Calculations on Zr₄CN₂O (P2/m) with DFT (PBEsol) yield a computed band gap of 0.00 eV.
Calculations on Ba2CaSnTe4 (P2/m) with PET-OMat-S (machine-learned potential) yield an isotropic shear modulus μ (Hill approximation) of 18.52 GPa, a Hill Young's modulus E_H of 46.68 GPa, a polycrystalline Poisson's ratio ν (Hill average) of 0.260, a speed of sound (longitudinal, polycrystalline) of 3.356 km/s, a S-wave velocity of the polycrystalline material of 1.910 km/s and a Debye temperature from elastic constants of 187.1 K.
Calculations on Hf₂WGa₃ (R-3m) with r2SCAN+SOC yield a computed band gap of 0.00 eV.
With hybrid DFT (HSE06), we obtain for MgZr₃N (Pm-3m) (on the lattice of MgTi3N) a density of states within about 0.2 eV of the Fermi energy of 0.257 states/eV per atom.
With DFT (r2SCAN), we obtain for La₂C (P-3m1) an E_form of -0.27 eV/atom.
Calculations on Mg₃ZrTi₂N₆ (C2/m) with r2SCAN-L yield a hole effective mass m_h* harmonically averaged over directions of 0.463 m_e and an alloy formation enthalpy from the R-3m parent compounds MgTiN₂ and MgZrN₂ of 22.26 meV/atom.
With r2SCAN+rVV10, we obtain for CoNiW2P4 (P-3m1) an E_form of -0.53 eV/atom.
Calculations on Bi₂Sb₂S₃ (R-3m) with rVV10 yield an E_form of -0.35 eV/atom.
With LDA+SOC, we obtain for InBN₂ (P-4m2) an electron effective mass of 0.17 m_e.
With DFT (r2SCAN), we obtain for Hf2CuIn (P4/mmm) a phonon-limited basal-plane resistivity at 300 K of 57.76 micro-ohm cm, a 300 K lattice-scattering resistivity along c of 68.39 micro-ohm cm, an electron-phonon mass enhancement parameter λ of 0.642 and an average distance an electron travels between collisions at 300 K of 3.209 nm.
Calculations on NaSrTeI (R3m) with SCAN (remark: doubtful: it includes the strain energy of another functional's geometry) yield an E_form of -1.70 eV/atom.
Calculations on Mg₃ZnSe₂Te₂ (Amm2) with HISS yield an atomic volume of 28.6 Å³ per atom.
With AM05, we obtain for InGaV₂O₈ (C2/m) (remark: doubtful: it includes the strain energy of another functional's geometry) an alloy formation enthalpy from the Cmcm parent compounds InVO₄ and GaVO₄ of -1.246 meV/atom.
With DFT (r2SCAN), we obtain for BeCuGaS3 (Cm) an atomic volume of 17.1 Å³ per atom.
With hybrid DFT (HSE06), we obtain for TiZrV₂Si₂ (I4mm) a computed band gap of 0.00 eV.
With DFT (PBEsol), we obtain for Zn₂Sb₂O₇ (C2/c) (on the lattice of Zn2V2O7) (remark: doubtful) a total (electronic + ionic) dielectric constant of 23.5.
With optB88-vdW, we obtain for Cs₂LaAgI₆ (P-3m1) an electron effective mass of 0.93 m_e.
With r2SCAN0, we obtain for SnPtS₄ (Imma) a computed band gap of 2.48 eV.
Calculations on InGa₄As₂Sb₃ (R3m) (+1.5% uniaxial strain along [0001], other dimensions held) with PET-OMat-S (machine-learned potential) yield a wavenumber of the lowest-lying optical phonon at the Brillouin zone centre (negative if imaginary) of 31.94 cm-1.
Calculations on Mn₃Co₅RuBi₃ (Imm2) with MACE-MPA-0 (machine-learned potential) yield an E_form of 0.24 eV/atom.
With r2SCAN-L, we obtain for NbWSiC₃ (P3m1) (-0.8% biaxial strain in the (10-10) plane) a computed band gap of 0.00 eV.
With CAM-B3LYP, we obtain for Cs2SiCl6 (Fm-3m) a computed band gap of 7.89 eV.
Calculations on YCuOTe (P4/nmm) (on the lattice of LaCuOTe) with DFT (r2SCAN) yield a computed lowest direct band-gap energy E_dir of 1.694 eV.
With DFT (PBEsol), we obtain for 1T-PdSe₂ (P-3m1) (+1% uniaxial strain along [0001]) a density of states within about 0.2 eV of the Fermi energy of 0.416 states/eV per atom, an avg. Fermi velocity v_F of 5.813 10⁵ m/s, an energy relative to the unstrained structure of 0.342 meV/atom and a σ (uniaxial, tension positive) of 0.598 GPa.